tetragonal AgGaHg2Se4 (No. 121) was studied in r²SCAN (remark: without LO-TO splitting), where its highest zone-center phonon frequency equals 232 cm-1. MnCuAl (P4/nmm) was studied in GGA-PBEsol (remark: without LO-TO splitting), where its highest zone-center phonon frequency equals 353 cm-1. Within HSE, orthorhombic ordered PbSe0.5Te0.5 (No. 25) (uniaxial strain ε = +0.8% along [010]) (remark: without LO-TO splitting) is found to have a highest zone-center phonon frequency of 94 cm-1. LiAg2Si (Fm-3m) (on the lattice of LiCu2Si) was studied in PET-OMat-S (machine-learned potential) (remark: without LO-TO splitting), where its highest zone-center phonon frequency equals 496 cm-1.